Simulation summary

| crystal | method | spread of the work function [meV] | mean surface stress [N/m] |
|---|---|---|---|
| AuIn2 (C1) at In richness 0.2 | PBE | 142 | 0.604 |